Computed values

Compound & Case & Functional & Remark & Result \\
\hline
(Y, F) co-doped anatase TiO2 (1 Y_Ti + 1 F_O in 8 f.u.) & lowest-energy ordering found, stress-free Cm structure, ideal anatase setting with a ≤ b, clamped single-domain response at 0 K & r2SCAN+rVV10 with PBEsol's Born charges and ε∞ & this method missed its lab check; a very soft mode makes the permittivity uncertain along one axis; functionals disagree over twofold along one direction; functionals give different space groups; the cell is polar, so this may be a frozen ferroelectric's response & mean static dielectric constant ε_0 110; static dielectric constant ε_0 in the a direction 41.6; b-axis static dielectric constant 265; static dielectric tensor component ε_cc 23.5 \\
polar orthorhombic (Pca21) Hf0.5Zr0.5O2 with In on 3.12% of the cation sites and Ta on 3.12% of the cation sites & zero external stress, random alloy modelled by one Hf15Zr15InTaO64 SQS & DFT (LDA) & - & mean static relative permittivity at constant strain 22.9; low-frequency dielectric constant along [100], the long axis, at constant strain 20.3; ε_22^S (static) 25.2; polar-axis (c) static dielectric constant, strain-clamped 23.1 \\